{"compound": "alpha-Al2O3", "system": "N–Mg complex (N_O–Mg_Al), charge 0, spin 1, about C1 symmetry, nucleus: Mg with 5 O at 1.90 to 2.13 Å and 1 N at 2.30 Å, part of the defect, 2.3 Å from the atom with the most spin", "method": "hybrid DFT (HSE06)", "quadrupole coupling eQVzz/h of ²⁵Mg [MHz]": 8.00, "field-gradient asymmetry η": 0.22, "net spin on the atom (in its Voronoi cell) [electrons]": 0.017, "net s spin on the atom (in its PAW sphere) [electrons]": -0.001, "net p spin on the atom (in its PAW sphere) [electrons]": 0.002, "net d spin on the atom (in its PAW sphere) [electrons]": 0.003}